First-principles data

At the GW (G0W0@r2SCAN) level, orthorhombic Ge2MgSe2Te (Immm) shows a calculated energy gap of 0.42 eV.